Calculated properties

rhombohedral potassium hexafluorobromate(V) (KBrF6) [R-3], constrained to the KClF6 lattice by HSE06 => computed direct gap E_g,dir 5.149 eV
Hf4GaSnN2 [P-6m2] by MACE-MPA-0 (machine-learned potential) => bulk modulus B_0 142 GPa
tetragonal Ru6WNbSi4 [I4/mmm], under an applied pressure of 6 GPa by optPBE-vdW => DOS within ~0.4 eV of E_F 0.512 states/eV per atom
Mg2Pt [I4/mcm] by WC (remark: doubtful) => DOS within ~0.2 eV of E_F 0.235 states/eV per atom